Computed values

1. Be2AlPN4 in I-4: HSE net magnetic moment 0.00 μB/atom
2. AgMg4ScS6 in Fddd: r²SCAN net magnetic moment 0.00 μB/atom
3. La2YMg2 in R-3m: r²SCAN net magnetic moment 0.00 μB/atom
4. BaMgNi2O6 in R-3: r²SCAN net magnetic moment 0.00 μB/atom
5. Rb2HfGe3O9 in P63/m: r2SCANh net magnetic moment 0.00 μB/atom
6. LiCr(TeO3)2 in P21: r2SCAN+U net magnetic moment 0.00 μB/atom
7. PbPtSe3 in P21/m: r2SCAN+rVV10 net magnetic moment 0.00 μB/atom
8. CaP2N4 in P21: r²SCAN net magnetic moment 0.00 μB/atom